Computed values

| formula | symmetry | system | theory | remark | result |
|---|---|---|---|---|---|
| (001) rock-salt yttrium monoselenide surface | Fm-3m | d_slab = 11.4 Å | DFT (PBEsol) | - | work function 2.9 eV |
| AgCd2AlO4 | I-42m | (100) surface, 10.1 Å film | DFT (r2SCAN) | - | calculated smallest direct gap 0.622 eV |
| gamma-molybdenum monocarbide | - | Mg_{Mo}, sublattice concentration 1/18 | DFT (LDA) | doubtful: it includes the strain energy of another functional's geometry | substitution energy 3.7 eV |
| CdMg2Se4Zn | P3m1 | - | DFT (r2SCAN) | - | energy of formation -1.1 eV per atom |
| HfO4V | C2/m | S_{O} (site 1 of 4), sublattice concentration 1/24 | r2SCAN+D3(BJ) | - | net spin moment of the cell 6 μB; largest spin moment on one atom 0.809 μB |
| Mg3La4Ge | P4/mmm | - | HSE12s | - | density of states within about 0.2 eV of the Fermi level 0.798 states/eV per atom |
| (110) NbTiV surface | P4/nmm | d_slab = 8.9 Å | hybrid DFT (HSE06) | doubtful: it includes the strain energy of another functional's geometry | surface energy 2.3 J/m² |
| Al2MgSe4 | P-42m | As_{Se}, sublattice concentration 1/16 | DFT (PBEsol) | - | net spin moment of the cell 1 μB; largest spin moment on one atom 0.355 μB |
| As2In7P2Sb3 | I-4m2 | V_{As}^{×}, 28-atom supercell, elemental reference states | DFT (PBEsol) | - | defect formation energy 1.8 eV |
| NaAuC2 | P4/mmm | (110) surface, 5.3 Å film | hybrid DFT (HSE06) | - | ionization potential 6.2 eV |
| Ca2Ga2O5 | Ima2 | Zn_{Ga} (6-fold site), sublattice concentration 1/8 | r2SCAN+rVV10 | doubtful: the moment doesn't fit the electron count, so bands are partly filled on this k-mesh | net spin moment of the cell 0.778 μB; largest spin moment on one atom 0.122 μB |
| SrCaMg4Ag2 | Pmm2 | - | PET-OMat-S (machine-learned potential) | - | energy of formation -0.2 eV per atom |
| Ca3CuPd | - | (010) slab, around 8 Å in thickness, indices relative to the ordered structure's axes | DFT (PBEsol) | - | lattice constant a 7.783 Å; lattice constant b 8.231 Å; mean distance to the nearest neighbour 2.779 Å; height between the outermost atoms 6.977 Å |
| (11-20) Ba2Rh2Zn surface | R-3m | d_slab = 8.9 Å | MACE-MPA-0 (machine-learned potential) | - | surface energy 0.5 J/m² |
| MgCu2SiSe3Te | Cm | (010) surface, 8.2 Å film | r2SCAN+SOC | - | electron affinity 3.7 eV |
| ordered ZrS0.5Se1.5 | - | As_{Se} (site 3 of 3) in a sheet, sublattice concentration 1/18 | DFT (PBEsol) | doubtful | work function 5.8 eV |
| CsH3Na2 | Immm | - | mBEEF | - | mean electron mass 0.57 electron masses |
| Br5Cs2ITh | I4mm | I_{i}^{×}, 36-site supercell | DD-RSH-CAM | - | calculated widest gap near the Fermi level 3.274 eV; calculated gap between filled and empty levels 2.651 eV; net spin moment of the cell 1 μB; largest spin moment on one atom 0.733 μB |
| TaTi4W13 | P3m1 | dopants on nearby sites | DFT (r2SCAN) | - | lattice constant a 8.984 Å; lattice constant c 8.207 Å; shortest distance between the two Ta atoms 2.738 Å |
| Pt2S10Sn3 | P-3m1 | Sn_{Pt}^{×}, 45-site supercell | r2SCAN0 | - | calculated widest gap near the Fermi level 2.210 eV; calculated gap between filled and empty levels 2.210 eV |
| Cd3SeTe3Zn | Cm | - | Stillinger-Weber (force field) | - | volume 31 Å³ per atom |
| Fe2TiZn20 | Fd-3m | - | SevenNet-0 (machine-learned potential) | - | shear modulus (Hill average) 23.59 GPa; Young's modulus (Hill average) 65.34 GPa; elastic constant C11 116.8 GPa; elastic constant C12 83.39 GPa; elastic constant C44 29.71 GPa; highest zone-centre vibration of the computed cell 289.9 cm⁻¹ |
| (11-20) BZr2 surface | R3m | d_slab = 4.8 Å | DFT (r2SCAN) | doubtful: the cells may differ in a second way, such as a distortion that only some of them made, so their differences needn't come from the stated change | work function 3.2 eV |
| Ba2Ga3Ge | P6/mmm | - | HISS+SOC | - | calculated band gap 0.0 eV |